First-principles data

Calculations on the (010) surface of CoAu5In4 (space group Cm) (8.8 Å film) with r²SCAN yield a density of states within about 0.2 eV of the Fermi level of 0.363 states/eV per atom, a spin polarisation near the Fermi level of -13.49 % and a largest spin moment on one atom of 1.967 μB.
Calculations on the (11-20) surface of MnFe2Ni (space group P-6m2) (4.9 Å film) with r²SCAN yield a density of states within about 0.2 eV of the Fermi level of 0.723 states/eV per atom, a spin polarisation near the Fermi level of -60.79 % and a largest spin moment on one atom of 4.224 μB.
Calculations on Cu₂Pt₃ (space group P4/m) with BEEF-vdW yield a density of states within about 0.2 eV of the Fermi level of 0.984 states/eV per atom.
With HSEsol+SOC, we obtain for the (110) surface of CaLaPdAu (space group F-43m) (5.1 Å film) a density of states within about 0.2 eV of the Fermi level of 0.613 states/eV per atom.